DFT results

Sr2Pd6Ge (P-3m1); r2SCAN; width of hyperbolic range 0.00 eV; mean interband ε2 from 800 to 2500 nm 26